Simulation summary

tetragonal Tl2AlF4 (space group I4/mmm, #139) by r2SCAN → crystallographic density Dx 7.21 g/cc, E_compound − E_competing phases 137 meV/atom, density of states at the Fermi energy 0.40 per eV per atom
Rb2NaIrBr6 (space group P-3m1) by r2SCAN → volume per atom 33.5 Å^3/atom
orthorhombic CaYMn2O6 (space group Pmc2_1, #26) by r²SCAN+U → crystallographic density Dx 5.14 g/cc, E_compound − E_competing phases -1 meV/atom, density of states at the Fermi energy 0.15 per eV per atom
monoclinic VClF2 (space group C2/c, #15) by r²SCAN+U → net spin moment 0.00 μ_B/atom
Tl2AuNbO4 (space group Cm) by HSE06 → calculated minimum direct band gap 2.68 eV
rhombohedral Ba2CoSbO6 (space group R-3m, #166) by r2SCAN → net spin moment 0.00 μ_B/atom
orthorhombic ReO3Cl (space group Pmn2_1, #31) by r²SCAN+rVV10 → volume per atom 18.7 Å^3/atom
monoclinic Ca3Al2As4 (space group C2/c, #15) by HSE06 → calculated energy gap 1.73 eV
orthorhombic SrCu2As4 (space group Fddd, #70) by r2SCAN → heat of formation -0.40 eV atom⁻¹
OsSbTe (space group P21/c) by HSE06 with spin-orbit coupling → minimum direct gap minus fundamental gap from HSE06 with spin-orbit coupling 0.26 eV, decrease in the HSE06 bandgap on including SOC 0.10 eV
TiSBr (space group F-43m) by r²SCAN+rVV10 → crystallographic density Dx 4.07 g/cc, energy of cohesion 4.70 eV atom⁻¹
orthorhombic ZrTi2Si6 (space group Cmcm, #63), compare: mixture by RPBE against the same mixture → RPBE energy relative to the mixture of competing phases 12 meV/atom
Rh2Se3 (space group Pbcn) by r2SCAN → heat of formation -0.51 eV atom⁻¹
hexagonal HoPtSn (space group P-62m, #189) by r2SCAN (remark: 4f moments left out) → net spin moment 0.00 μ_B/atom
tetragonal SrAu2O4 (space group I4_1/a, #88) by HSE06 → calculated energy gap 3.26 eV
Y2MgGeO6 (space group P21/c), no spin by PBE → crystallographic density Dx 5.42 g/cc, energy of cohesion 6.03 eV atom⁻¹
tetragonal Ti5VIr2 (space group P-4m2, #115) by r2SCAN → crystallographic density Dx 9.17 g/cc, E_compound − E_competing phases 38 meV/atom, energy of cohesion 5.90 eV atom⁻¹, density of states at the Fermi energy 0.81 per eV per atom
orthorhombic CsNO2 (space group Cmcm, #63) by r²SCAN+rVV10 → net spin moment 0.00 μ_B/atom
hexagonal BaCuAs (space group P6_3/mmc, #194) by PBEsol → net spin moment 0.00 μ_B/atom
cubic FeCo3 (space group Pm-3m, #221) by r2SCAN → volume per atom 11.1 Å^3/atom
orthorhombic NiSeO4 (space group Cmcm, #63) by r²SCAN+rVV10 → heat of formation -0.93 eV atom⁻¹
orthorhombic KRu4P4 (space group Cmmm, #65) by r²SCAN+rVV10 → heat of formation -0.50 eV atom⁻¹
rhombohedral Zn2Sn2AsP3 (space group R3m, #160) by HSE06 → calculated minimum direct band gap 0.46 eV
Cs5AuP2 (space group P63/mmc) by r²SCAN+rVV10 → net spin moment 0.00 μ_B/atom
Pb2YSbO6 (space group Fm-3m) by r2SCAN → calculated minimum direct band gap 2.92 eV
cubic Cs2FeCl6 (space group Fm-3m, #225) by r²SCAN+U+rVV10 → volume per atom 28.3 Å^3/atom
Pb2TeSe (space group Pm) by r²SCAN+rVV10 → crystallographic density Dx 8.02 g/cc, E_compound − E_competing phases 33 meV/atom, energy of cohesion 3.40 eV atom⁻¹
hexagonal Li3Sc2Al2B2 (space group P-6m2, #187) by PBE → net spin moment 0.00 μ_B/atom
tetragonal YCo2Ge2 (space group I4/mmm, #139) by r2SCAN → net spin moment 0.00 μ_B/atom
orthorhombic PbCu(AsO4)(OH) (space group Pnma, #62) by r2SCAN → calculated energy gap 1.24 eV
cubic RbNbF6 (space group Fm-3m, #225) by PBE → volume per atom 27.2 Å^3/atom
CsBeAsO4 (space group Pna21) by r²SCAN0 → heat of formation -2.12 eV atom⁻¹